Calculated properties

| crystal | symmetry | functional | result |
|---|---|---|---|
| intermetallic Ca₆AgGa | I4/mmm | r2SCAN meta-GGA | cell volume per atom 33.5 Å³ per atom |
| La6CuTe2 | P-62m | r²SCAN+rVV10 | cell volume per atom 30.9 Å³ per atom |
| Y2PdIn8 | P4/mmm | r2SCAN meta-GGA | unscreened Drude ħω_p 5.06 eV; minimum Drude plasma frequency over polarization directions 3.71 eV; lowest plasmon frequency 11.93 eV; plasmonic figure of merit −ε′/ε″ at 633 nm 0.37; solar absorptivity of the opaque material 31 %; T_lum (film thickness 10 nm) 16 % |
| calcium palladium tin phosphide (CaPd₄SnP₂) | P4/mmm | r2SCAN meta-GGA | interband imaginary permittivity ε″ at 3 eV 9.4; interband imaginary permittivity ε″ at 5 eV 5.6 |